Simulation summary

rev-vdW-DF2//r2SCAN+rVV10 run on Co(0001), with a full layer of H in fcc hollows, HfCl4 adsorbed, 0.84 nm² cell (remark: not checked against measurements) finished: adsorption energy for molecular (undissociated) adsorption, negative if favorable = -0.41 eV
PBEsol run on asymmetric 77° grain boundary (3 -1 0)/(1 1 0) in δ-Ni2Si (remark: not checked against measurements; may depend on the cell's size) finished: grain boundary energy (γ_gb) = 0.98 J/m2
optB88-vdW//rev-vdW-DF2 run on *Al(CH3)Cl → *Al(CH3) + *Cl on the Al/Rh-terminated RhAl(110) facet (remark: the same calculation in rev-vdW-DF2 missed its lab check) finished: forward activation barrier from the adsorbed reactant = 0.11 eV
r2SCAN run on Cu at the Al(111)/TiN(111) coincidence interface with Ti-terminated TiN, Al replaced by a solute atom 3.6 Å from the interface, coverage one solute per 0.90 nm², 13 and 12 surface cells matched, relative rotation 16.1°, TiN strained -1.7% and -1.7% (remark: not checked against measurements; an idealized interface, with no sites tried inside the TiN) finished: energy change on moving the solute from a substitutional site in bulk Al to the segregation site = -0.18 eV
HSE06 run on cubic yttrium sesquioxide (Ia-3, No. 206), Si_Y-V_Y complex, at the global minimum of its migration energy profile (remark: a rival form or path lies close; not checked against measurements) finished: relaxation volume for q = -2, E_F at the VBM = 2.7 Å^3, relaxation volume of the defect with charge -2, electron chemical potential at the CBM = -6.5 Å^3
r2SCAN + T-matrix run on wurtzite aluminium nitride, Fe_Al, uncharged, 5 unpaired e⁻ (remark: not checked against measurements; leaves out scattering by the defect's spin or reorientation) finished: ν_res for phonon scattering = 5.8 THz
r2SCAN run on monoclinic hafnium(IV) oxide (P2_1/c, No. 14), Co_Hf, minimum-energy configuration at every charge state (remark: not checked against measurements) finished: relaxation volume for q = -2, E_F at the VBM = 2.9 Å^3, relaxation volume of the defect with charge -2, electron chemical potential at the CBM = 1.2 Å^3
r2SCAN molecular dynamics run on bare Si0.5Ge0.5(100), with buckled dimers (p(2×2)), recoil ejection of Si from the surface, kick 50° from the outward normal at a random open azimuth to the Si atom, which has 3 Si-Ge bonds to the surface and lies 0.88 Å below the highest atom, 1.22 nm² cell at 0 K, one trajectory after a recoil of 7.029 eV finished: largest force drawing Si back toward the surface = 2.00 eV/Å, height of the Si atom above its initial position when the force peaks = 1.77 Å, off-normal flight angle at the point of Si escape = 62 degrees, in-plane kinetic energy of Si on leaving the surface = 0.80 eV, slab kinetic energy at the moment of Si escape = 0.33 eV, max. displacement in the slab as the Si gets clear = 0.59 Å
RPBE on rescaled r2SCAN geometries run on cubic molybdenum (Im-3m, No. 229), Al-F complex (substitutional Al and off-center substitutional F on two Mo sites), 108-site supercell, pair separation 1.99 Å, lattice-site separation 2.73 Å, 1 common host neighbor, F coordinated by 3 Mo (remark: the same calculation in r2SCAN missed its lab check on indium's pairs in Cu and Ag; may include binding to the vacancy beside F; may not be converged with the k-mesh) finished: E_bind (> 0 attractive, < 0 repulsive) = 0.208 eV
optB88-vdW on rev-vdW-DF2 geometries run on clean TiN(100) surface, ordered monolayer of the amine C8H19N (R-NH2 → RNH2*, R = octyl), Γ = 3.2 molecules nm⁻², 2/cell (remark: not checked against measurements; noisy by about 0.05 eV) finished: surface work function prior to functionalisation = 3.19 eV
r2SCAN run on monoclinic indium gallium zinc oxide (P2/m, No. 10), Ga_Zn, +1 charge state, Ga and Zn arranged in ordered rows finished: net Bader charge of one gallium atom located 0.0 Å from the centre of the defect = 1.93 e, mean QTAIM charge q(O) of 4 atoms 1.9 Å from the centre of the defect = -1.31 e, net Bader charge of one oxygen atom located 2.3 Å from the centre of the defect = -1.30 e, net Bader charge of one gallium atom located 3.2 Å from the centre of the defect = 1.91 e, mean QTAIM charge q(Ga) of 5 atoms 3.3 Å from the centre of the defect = 1.93 e, mean QTAIM charge q(Zn) of 3 atoms 3.3 Å from the centre of the defect = 1.33 e
RPBE ΔSCF on r2SCAN+rVV10 geometries run on clean RuAl(110), N atom (bonded to 3 F, and to Ru of the surface) of intact adsorbed NF3, areal coverage of 1.00 per square nanometer (remark: its lab check passed, but had no case like this; at best metastable, as a reacted form is lower) finished: E_B(N 1s) (E_F = 0, calibrated to one experimental line) = 403.82 eV
r2SCAN+rVV10 run on otherwise H-covered Ge(001)-2×1, with its top layer of Si, band of the bend of SiH bonded to two Ge (the higher in wavenumber of 2 such; one mode per cell) at the reacting site after the step Cl* + H* → HCl(g) (with both atoms from the first of two neighbouring top atoms that aren't dimerised (SiH-Cl and SiH-H); each site atom also has an outer H), 2.6 nm² cell (remark: the product may have lower forms) finished: vibrational frequency in the harmonic approximation = 642 1/cm, ω_harm (D in place of H) = 484 1/cm
r2SCAN + T-matrix and Boltzmann transport run on diamond cubic elemental silicon (Fd-3m, No. 227), Er_Si, 1×10²⁰ cm⁻³ defects in the +1 charge state, Er displaced from the lattice site on relaxation, without phonon–carrier scattering (remark: this method missed its lab check on dopants that give free carriers; rough, as its electronic state depends on the k-points; sensitive to a small gap between the defect's levels) finished: average inverse phonon lifetime due to defects at 1 THz = 2.7 ns⁻¹, average inverse phonon lifetime due to defects at 1.5 THz = 190 ns⁻¹, average inverse phonon lifetime due to defects at 2 THz = 280 ns⁻¹, average inverse phonon lifetime due to defects at 3 THz = 70 ns⁻¹, average inverse phonon lifetime due to defects at 4 THz = 190 ns⁻¹, average inverse phonon lifetime due to defects at 6 THz = 160 ns⁻¹
DLPNO-CCSD(T)/CBS//B3LYP-D4 plus ωB97M-V/SMD solvation run on aqueous reaction C2H10O3Si3 (SMILES C[Si]1(C)O[SiH2]O[SiH2]O1) + H2O → Si(OH)(CH3)2(OSiH2OSiH2OH), 1 mol dm⁻³ in pure water, undissociated forms, no explicit solvent (remark: checked against only a few measurements) finished: Δ_rG(25 °C) = 16.1 kJ mol⁻¹
rev-vdW-DF2//r2SCAN+rVV10 run on clean tungsten (110) surface, (cyclopentadienyl)tris(dimethylamido)hafnium adsorbed on a full inhibitor layer of trichloro(propyl)silane (bound by Si(nPr)Cl3 → SiC3H7* + 3 Cl*; 1.3 per nm²), 1.48 nm² supercell (remark: not checked against measurements; the inhibitors move aside, over an unknown barrier) finished: adsorption energy for molecular (undissociated) adsorption, negative if favorable = -0.81 eV
r2SCAN+rVV10 run on amorphous Al2O3 with a surface OH density of 7.2 nm⁻², N atom (bonded to H and 2 C, and to Al of the surface) of intact adsorbed HNEt2, areal coverage of 0.90 per square nanometer (remark: one small patch, and a learned potential made the glass; the surface is metastable, as it has a lower form) finished: N–H bond length = 1.02 Å, length of the shortest nitrogen–carbon bond = 1.49 Å, longest N-C bond distance = 1.50 Å, N–Al bond length to the surface = 2.08 Å, vertical distance above the highest heavy atom of the adsorbate-free surface = 0.1 Å
rev-vdW-DF2 run on CH3CH2CHC adsorbed on Ru(10-15) finished: Bader charge on the adsorbate (net) = -0.65 e, ΔΦ upon adsorption (1 adsorbate per 1.35 nm²) = -0.29 eV, largest harmonic frequency of the adsorbed species = 3012 1/cm
r2SCAN run on atomic Na incorporated interstitially in a-C:H ([H] = 36 at.%), most stable site in each amorphous cell, cell-averaged (remark: not checked against measurements; the glass is a bond-switching model; charge or spin leaves the guest in some cells) finished: (+1/0) thermodynamic transition level above the valence band edge = 1.55 eV
LAK on r2SCAN geometries run on amorphous InZnO_x (In/Zn = 1/3), O atom (bonded to 1 In and 3 Zn; 3.78 Å from the defect) at an O vacancy holding one H (charge +1; as H on metal; the missing O was bonded to 3 In and 1 Zn; nearest metals Zn at 2.0 Å, In at 2.1 Å, In at 2.2 Å, In at 2.7 Å and Zn at 2.8 Å) (remark: such values missed their lab check; a learned potential made the glass) finished: C_Q(¹⁷O) = 2.25 MHz
r2SCAN run on amorphous In-Ga-Zn-O (In:Ga:Zn = 2:1:1), O atom (bonded to 1 In, 1 Ga and 1 Zn; 3.99 Å from the defect) at interstitial H (charge +1; as a hydroxyl; nearest metals In at 2.6 Å, Ga at 2.6 Å, In at 2.6 Å, Ga at 2.6 Å and In at 2.9 Å) (remark: not checked against measurements; a learned potential made the glass; includes a lasting rearrangement of the glass; without the cell's charged background, about 0.2 eV higher per unit of positive charge; with the core hole its sign may differ) finished: initial-state contribution to the O 1s binding energy shift from the average over O atoms in the defect-free film = -0.92 eV, initial-state ΔBE(O 1s) vs. the same atom without the defect = -0.08 eV
detailed balance with unit sticking on rev-vdW-DF2 run on SiH4/Mo3Si(110) (Si-terminated) (remark: this method missed its lab check on binding energies) finished: desorption rate constant at 200 °C, log10(k/s⁻¹) = 2.0, desorption rate constant at 300 °C, log10(k/s⁻¹) = 4.5, desorption rate constant at 400 °C, log10(k/s⁻¹) = 6.2
r2SCAN run on anatase TiO2 (I41/amd), Sb on Ti's site, charge +1, atom: Ti with 6 O at 1.91 to 2.01 Å, 3.8 Å from the defect finished: QTAIM atomic charge of Ti in the ground state = 2.33 e
transition-state theory with Eckart tunneling on PBE0-D3(BJ)//ωB97X-D3(BJ) run on the gas-phase silylation SiH2Cl2 + SiH2Cl2 → SiHCl2SiHCl2 + H2 (remark: not checked against measurements) finished: log₁₀[k_∞(100 °C)/(cm³ molec⁻¹ s⁻¹)] = -48.3, log₁₀[k_∞(200 °C)/(cm³ molec⁻¹ s⁻¹)] = -41.3, log₁₀[k_∞(300 °C)/(cm³ molec⁻¹ s⁻¹)] = -36.6, log₁₀[k_∞(400 °C)/(cm³ molec⁻¹ s⁻¹)] = -33.2